Task: estimate the r2SCAN result for an O atom (bonded to 1 In and 2 Ga at 1.87 to 2.29 Å) in non-crystalline InGaZnO₄ (defect-free, quenched sample 4) (remark: such values missed their lab check; a learned potential made the glass).
Answer: oxygen-17 quadrupolar coupling C_Q 4.82 MHz and quadrupolar asymmetry parameter η_Q 0.12